Formula, Space group, Method, Volume per atom [Å^3/atom]
Cl6 K1 V1, No. 148, PET-OMAD-S (machine-learned potential), 24.3